AM05 predicts that the point defect Cr_Cu in Heusler TiCu2Al (1/16 substitution) (remark: doubtful: it includes the strain energy of another functional's geometry) has a substitutional energy of 0.6 eV.

HSE06 gives the point defect As_Te (site 1 of 2) in NbW3Se6Te2 in P3m1 (1/6 substitution) (remark: doubtful: it includes the strain energy of another functional's geometry) a substitutional energy of 0.8 eV.

r²SCAN predicts that the point defect Ir_Pt in CaF2-type PtAl2 (1/8 substitution) has a substitutional energy of 0.6 eV.

r²SCAN+D4 gives Sb substituting for S (site 2 of 3) in Cd2STe in P3m1 (1 in 9) (remark: doubtful: it includes the strain energy of another functional's geometry) a substitutional energy of 2.3 eV.

r²SCAN+rVV10 predicts that the point defect Cu_Cd in Mg3CdSe4 in P-43m (1/8 substitution) (remark: doubtful: it includes the strain energy of another functional's geometry) has a substitutional energy of 2.1 eV.

r²SCAN+D3(BJ) gives the point defect Cl_S (site 2 of 8) in ZrTi2SnS8 in P3m1 (1/24 substitution) a substitutional energy of -0.4 eV.

GGA-PBEsol predicts that the point defect P_As in Sr5As3H in P63/mcm (1/12 substitution) has a substitutional energy of 0.2 eV.

mBEEF gives the point defect Sr_Ba in tetragonal BaTiO3 in P4mm (1/8 substitution) (remark: doubtful: it includes the strain energy of another functional's geometry) a substitutional energy of -0.1 eV.

PET-MAD-S 1.6+D3(BJ) (machine-learned potential) predicts that the point defect Sb_Sn (next to 2 Ge and 2 Sn) in Sn2GeSi in I212121 (1/16 substitution) has a substitutional energy of 0.3 eV.

GAM predicts that Be substituting for Co in Co in Fm-3m (1 in 27) has a substitutional energy of 0.1 eV.

HSE06 predicts that the point defect Fe_In in L12 Pt3In (1/8 substitution) (remark: doubtful) has a substitutional energy of 0.2 eV.

r²SCAN+SOC predicts that C substituting for P in GaB4P4Sb in I-4 (1 in 16) (remark: doubtful: it includes the strain energy of another functional's geometry) has a substitutional energy of 2.4 eV.